Calculated properties

Formula; Case; Functional; Q_Bader(Zn), mean [e]; Q_Bader(Mg), mean [e]; Q_Bader(Be), mean [e]; Q_Bader(O), mean [e]
zinc blende Zn0.67Mg0.33O with Be on 4.17% of the cation sites; stress-free, one quasi-random Zn30Mg16Be2O48 cell; r2SCAN+rVV10; 1.26; 1.73; 1.76; -1.44